{"formula": "non-crystalline In–Ga–Zn oxide with [In]:[Ga]:[Zn] = 1:3:2", "case": "O atom (bonded to 1 Ga and 3 Zn; 3.85 Å from the defect) at interstitial H (charge +1; as a hydroxyl; nearest metals Ga at 2.3 Å, Zn at 2.4 Å, Ga at 3.3 Å, Zn at 3.3 Å and Zn at 3.4 Å)", "xc": "r2SCAN meta-GGA", "remark": "not checked against measurements; a learned potential made the glass; without the cell's charged background, about 0.2 eV higher per unit of positive charge; with the core hole its sign may differ", "ΔEB(O 1s, initial state) with respect to the pristine-film O average [eV]": 0.62, "initial-state O 1s core-level shift (CLS) from the same atom's binding energy in the pristine structure [eV]": 0.08}
{"formula": "palladium–tin neutral-atom pair in isolation", "case": "lowest electronic state found, unrestricted calculation", "xc": "scalar-relativistic r2SCAN", "number of excess majority-spin electrons at a distance of 1.5 Å": 2, "number of excess majority-spin electrons at a distance of 1.6 Å": 0.00, "number of excess majority-spin electrons at a distance of 1.8 Å": 0.00, "number of excess majority-spin electrons at a distance of 2 Å": 0.00, "number of excess majority-spin electrons at a distance of 2.2 Å": 0.00}
{"formula": "disilicon dinitride oxide (Si2N2O)", "sg": "No. 36", "case": "Vac_O, charge -1, spin 1/2, about C1 symmetry, nucleus: Si with 1 O at 1.64 Å and 3 N at 1.72 to 1.74 Å, 3.18 Å from the atom with the most spin", "xc": "DD-PBE0 on HSE06 geometries", "net spin within the atom's Voronoi cell [electrons]": 0.012}
{"formula": "otherwise adsorbate-free Si(001)-(2×1)", "case": "reaction SiH2* → SiH* + H* (decomposition of an adsorbed fragment; the group's H moves to a surface Si atom that is two bonds from its site) bridging the two atoms of one dimer (Si and Si), 2.36 nm² simulation cell", "xc": "transition-state theory on r2SCAN+rVV10", "remark": "this method missed its lab check on barriers; the path was followed in a higher electronic state", "common logarithm of the reaction rate constant over the barrier (s⁻¹) at T = 400 °C": 5.3, "common logarithm of the reaction rate constant over the barrier (s⁻¹) at T = 600 °C": 7.0, "common logarithm of the reaction rate constant over the barrier (s⁻¹) at T = 800 °C": 8.2, "common logarithm of the reaction rate constant over the barrier (s⁻¹) at T = 1000 °C": 8.9}
{"formula": "the reaction SiN(C(CH3)(NCH3))(CH3)* → Me-amd* + Si* on Si-terminated IrSi(011) (axes b < a < c)", "case": "Me-amd: N,N'-dimethylacetamidinate", "xc": "rev-vdW-DF2", "remark": "not checked against measurements", "reaction energy E_rxn, non-interacting separate adsorbates [eV]": 0.30}
{"formula": "gaseous HCOOH", "case": "name: formic acid", "xc": "binary-encounter-Bethe (BEB) theory on Hartree-Fock orbitals with an ωB97M-V threshold", "remark": "not checked against measurements", "total EI cross section (12 eV) [Å²]": 0.0342, "total EI cross section (15 eV) [Å²]": 0.290, "total EI cross section (20 eV) [Å²]": 0.963, "total EI cross section (30 eV) [Å²]": 2.50, "total EI cross section (50 eV) [Å²]": 4.11, "total EI cross section (70 eV) [Å²]": 4.71}
{"formula": "Ti adatom on free-standing monolayer 2H-WSe2", "xc": "HSE06 hybrid DFT", "remark": "the same atoms are lower as another defect; not checked against measurements", "q = 0 formation energy w.r.t. hcp Ti [eV]": 3.16}
{"formula": "non-crystalline In–Ga–Zn oxide with [In]:[Ga]:[Zn] = 1:2:1", "case": "In atom (bonded to 5 O at 2.06 to 2.26 Å), defect-free quenched configuration #2", "xc": "LAK on r2SCAN geometries", "remark": "such values missed their lab check, which had only other elements; a learned potential made the glass", "C_Q (e²qQ/h) of ¹¹⁵In [MHz]": -217}
{"formula": "first intermediate in the aqueous cleavage of the Si-N bond of Si(NH2)3-N(SiH3)2 (a cluster model of silicon nitride) by H3PO4 with H3O⁺", "case": "3 further explicit waters, etchant at 1 mol/L, its parts already together, associative path; at this point: adduct", "xc": "B3LYP-D4/C-PCM", "r(Si–N_leaving) [Å]": 1.744, "length of the new Si-O bond [Å]": 1.681, "angle between the newly bound group and the leaving group at the reaction center [degrees]": 110}
{"formula": "reactant complex of the gas-phase abstraction Rh(EtCp)(chd) + H → Rh(cyclo[C(CHCH3)CHCHCHCH])(chd) + H2", "case": "doublet; chd: 1,3-cyclohexadiene", "xc": "ωB97M-V//ωB97X-D3(BJ)", "remark": "not checked against measurements", "enthalpy relative to the separated reactants at 298 K [kJ mol⁻¹]": -116.6}
{"formula": "an isolated pair of neutral Cs and Ta atoms", "case": "lowest electronic state found, head-on collision, by centre-of-mass energy", "xc": "scalar-relativistic CCSD(T)", "remark": "not checked against measurements; lacks spin-orbit coupling, which matters here", "minimum internuclear distance at a collision energy of 1 eV [Å]": 2.407, "minimum internuclear distance at a collision energy of 30 eV [Å]": 1.603, "minimum internuclear distance at a collision energy of 100 eV [Å]": 1.292}
{"formula": "CH3CH(CH3)CH3 adsorbed on Al-terminated θ-CuAl2(001)", "xc": "optB88-vdW//rev-vdW-DF2", "remark": "the same calculation in rev-vdW-DF2 missed its lab check", "binding energy to the surface (negative if bound) [eV]": -0.43, "E_form using CH4 gas and H2 gas as references [eV]": 1.47}
{"formula": "amorphous In-Ga-Zn oxide (In:Ga:Zn = 1:1:2)", "case": "Ga atom (bonded to 4 O at 1.82 to 1.87 Å) (the lower in coupling of 2 such), defect-free, quenched sample 6", "xc": "r2SCAN with semicore states", "remark": "such values missed their lab check; a learned potential made the glass", "⁷¹Ga quadrupole coupling C_Q (eQV_zz/h) [MHz]": -6.5}
{"formula": "non-crystalline In–Ga–Zn oxide with [In]:[Ga]:[Zn] = 5:1:3", "case": "Zn atom (bonded to 4 O; 2.66 Å from the defect) at an O vacancy holding two H (charge +2; as one H on metal and a hydroxyl; the missing O was bonded to 3 In and 1 Ga; nearest metals Ga at 1.8 Å, In at 2.3 Å, In at 2.3 Å, In at 2.3 Å and In at 3.5 Å)", "xc": "LAK on r2SCAN geometries", "remark": "such values missed their lab check; a learned potential made the glass; the sign means little, as η is near 1", "QCC C_Q for Zn-67 [MHz]": 17.6}
{"formula": "asymmetric 54.0° grain boundary (-2 -11 8)/(-4 -1 2) (Σ63) in fluorite CoSi2", "xc": "r2SCAN meta-GGA", "remark": "may depend on the cell's size", "radius of the largest empty sphere, measured to the nearest nucleus [Å]": 2.36}
{"formula": "bare GaN(11-20)", "case": "reaction Mg (adatom) + Ga (top layer) → Mg (top layer) + Ga (adatom) (an adatom's exchange into the top layer), 1.14 nm² simulation cell", "xc": "transition-state theory on ωB97M-V//r2SCAN+rVV10", "remark": "not checked against measurements", "common logarithm of the reaction rate constant over the barrier (s⁻¹) at T = 700 °C": 9.4, "common logarithm of the reaction rate constant over the barrier (s⁻¹) at T = 900 °C": 10.0, "common logarithm of the reaction rate constant over the barrier (s⁻¹) at T = 1100 °C": 10.4}
{"formula": "inward O diffusion at Cu(111)", "case": "O coverage 5.9 nm⁻² (3 per cell), least strongly bound atom, lowest-energy subsurface site at depth ≤ 2.15 Å → lowest-energy site at depth 2.15–4.3 Å, others stay on the surface", "xc": "rev-vdW-DF2", "remark": "not checked against measurements; a host atom moved far off its site; the saddle leads to a state with another adatom moved", "frequency prefactor evaluated at 300 °C [s⁻¹]": 2.5e+12}
{"formula": "rhombohedral antimony tritelluride", "sg": "No. 166", "case": "Na_Sb", "xc": "HSE06 hybrid DFT", "nearest-neighbor Na-Te distance (charge state -2) [Å]": 3.11, "Na dopant offset from the lattice site at q = -2 [Å]": 0.02}
{"formula": "CCHCO* on Ni(111)", "xc": "RPBE//rev-vdW-DF2", "remark": "the same calculation in rev-vdW-DF2 missed its lab check", "energy of formation from CH4(g), H2O(g) and H2(g) [eV]": 5.59}
{"formula": "intermediate in the aqueous cleavage of the Ga-P bond of Ga(OH)2(H2O)-PH2 (a cluster model of GaP) by acid hydrolysis with H3O⁺", "case": "no further explicit waters, etchant at 1 mol/L, hydrolysis; at this point: with the bond whole and no new group other than water on the metal", "xc": "ωB97M-V/SMD//B3LYP-D4", "Ga(central)–P(leaving) Wiberg index": 0.69, "IAO charge on the central Ga atom [e]": 1.26, "intrinsic atomic orbital (IAO) charge of the departing phosphorus [e]": 0.32}
{"formula": "monolayer α-In2Se3 (tetrahedral side down) atop monolayer α-In2Se3 (tetrahedral side up) in the AcBbA BcCaB arrangement", "case": "stacking sequence read from the bottom up, capital letters denote anions", "xc": "r2SCAN+rVV10", "remark": "not checked against measurements; a layer's own planes slip at some shifts, so it may keep its form only by symmetry", "van der Waals gap (distance between facing atomic planes) [Å]": 3.130, "change in electrostatic potential from the bottom vacuum to the top vacuum [mV]": -0.7, "interlayer shear frequency ωS in the rigid-layer model [1/cm]": 11.9, "rigid-layer compressional mode frequency [1/cm]": 21.1, "mean on-site electrostatic potential of the top layer with respect to that of the bottom layer [mV]": -1.3, "areal density of electrons transferred from the bottom to the top layer [×10¹² cm⁻²]": 0.34}
{"formula": "cobalt monosilicide (CoSi)", "sg": "No. 198", "xc": "RPBE + defect scattering theory", "remark": "not checked against measurements; only the initial slope, as a whole at.% may add far less", "ρ0 per at.% excess Si (dilute limit, Co vacancies) [uOhm cm]": 254}
{"formula": "atomic H on bare m-ZrO2 (-111)", "case": "0.75 adsorbates per nm²", "xc": "r2SCAN+rVV10", "remark": "a self-trapped state could be lower; the gap nearly closes, so it's sensitive to the cell and method", "adsorption-induced deformation energy of the surface [eV]": 1.36, "ΔE_int of the deformed adsorbate and slab [eV]": -2.69, "nonlocal vdW term of the adsorption energy [eV]": -0.03, "zero-point energy change upon adsorption (ΔZPE) [eV]": 0.30, "top harmonic vibrational wavenumber of the adsorbate [1/cm]": 3695}
{"formula": "α-quartz SiO2(0001) after exchange of 2.8 O/nm² for Cl at a Cl:O ratio of 2:1, starting from the bare siloxane termination", "case": "removal of one surface atom as SiCl4(g), in-plane supercell area: 1.44 nm2", "xc": "rev-vdW-DF2//r2SCAN+rVV10", "remark": "not checked against measurements; a rebuilt layer, which a real surface needn't reach; an upper bound", "energy cost of removal at the easiest site found, with any ligands abstracted from the surface [eV]": 0.58}